At the DFT (r2SCAN) level, Zn at the (11-21)[1-100] symmetric tilt grain boundary of hcp Ru (Ru-site substitution, d = 1.9 Å from the GB plane, GB area per solute 0.84 nm²) (remark: this method missed its lab check) shows an energy of the segregated solute minus that of the solute on a substitutional site in bulk Ru of -0.37 eV.